r2SCAN meta-GGA predicts that P on the Se site (P_Se) in CdSn2SeTe2 (P3m1) (1 in 4) has a substitutional energy of 1.37 eV.

GGA-PBEsol predicts that P on the Se site (P_Se) (site 4 of 5) in a sheet of Sn3SSe5 (1 in 15) has a workfunction of 5.87 eV.

HSE06@PBE predicts that the (11-20) surface of CdZnS2 (R3m) (11.8 Å film) has an EA of 3.89 eV.

r2SCAN meta-GGA gives a sheet of Sn3ZrSe8 a formation energy from the elements of -0.66 eV per atom.